Calculations on TiSn₂O₄ (space group P4₂/mbc) with HSE06 yield a magnetic moment per atom of 0.0 Bohr magnetons per atom. With r2SCAN, we obtain for Ta2Mo2O11 (space group C2/m) a magnetic moment per atom of 0.0 Bohr magnetons per atom. With r2SCAN, we obtain for Nb₄CN₂ (space group P2/m) a magnetic moment per atom of 0.0 Bohr magnetons per atom. With r²SCAN+U, we obtain for Zn₄MnO₅ (space group I4̄m2) a magnetic moment per atom of 0.0 Bohr magnetons per atom.